Simulation summary

Formula & Symmetry & Method & F_vib including zero-point energy at 50 K [meV per atom] & F_vib including zero-point energy at 100 K [meV per atom] & F_vib including zero-point energy at 200 K [meV per atom] & F_vib including zero-point energy at 298 K [meV per atom] & F_vib including zero-point energy at 600 K [meV per atom] & F_vib including zero-point energy at 1000 K [meV per atom] \\
\hline
K₂Y₄Cu₄Se₉ & No. 12 & r2SCAN & 23 & 18 & -6 & -41 & -193 & -454 \\
delta-Al(OH)₃ & - & r2SCAN & 189 & 188 & 186 & 179 & 136 & 37 \\
TlScS₂ & No. 194 & r2SCAN & 30 & 25 & 2 & -31 & -175 & -425 \\
MnPd₄ & No. 87 & r2SCAN & 26 & 22 & 1 & -31 & -173 & -421 \\
Sr₂ZnBiSb & No. 36 & r²SCAN+rVV10 & 17 & 10 & -20 & -62 & -235 & -525 \\
ekanite (Ca₂ThSi₈O₂₀) & - & r2SCAN & 93 & 91 & 84 & 70 & -3 & -151 \\
MgIn₂(BO₃)₂ & No. 2 & r2SCAN & 88 & 87 & 78 & 63 & -16 & -172 \\
VSb₃(PO₄)₆ & No. 1 & r²SCAN+U & 95 & 94 & 87 & 74 & 4 & -139 \\
β-Bi₂O₃ & - & r2SCAN & 46 & 42 & 25 & -2 & -123 & -341 \\
Zn₃(AsO₄)₂ & No. 14 & r2SCAN & 70 & 68 & 58 & 41 & -48 & -221 \\
Ba₃NiSn₂O₉ & No. 164 & r²SCAN+U & 50 & 47 & 35 & 14 & -90 & -286 \\
GaAl₃O₆ & No. 2 & r2SCAN & 88 & 87 & 83 & 73 & 11 & -124 \\